Crystal, Space group, System, Functional, Result
ordered HfSi₀.₅Ge₀.₅, Amm2, constrained to the Ti₂SiGe lattice, r²SCAN, density of states within about 0.2 eV of the Fermi energy 0.202 states/eV per atom; orientationally averaged unscreened plasma frequency 3.793 eV; ρ_0λ averaged over transport directions 24.95 10⁻¹⁶ Ω m²
Sn₃Ca₄As₅, Cm, -, rev-vdW-DF2, computed bandgap energy 0.0 eV